{"formula": "a-InGaZnO4 model prepared by cooling at 270 K/ps", "case": "Ga atom (neighbours O at 1.82, 1.84, 1.86, 2.02 and 2.24 Å; nearest metal Zn at 2.99 Å; 2.67 Å from the defect) at interstitial H (charge +1; as a hydroxyl; nearest metals Zn at 2.6 Å, Ga at 2.7 Å, In at 2.7 Å, Zn at 2.7 Å and Zn at 2.8 Å)", "xc": "HSE06 ΔSCF on r²SCAN geometries", "remark": "not checked against measurements; a learned potential made the glass; without the cell's charged background, about 0.2 eV higher per unit of positive charge", "Ga 2p core-level binding energy shift relative to the Ga average in the defect-free film [eV]": 0.28}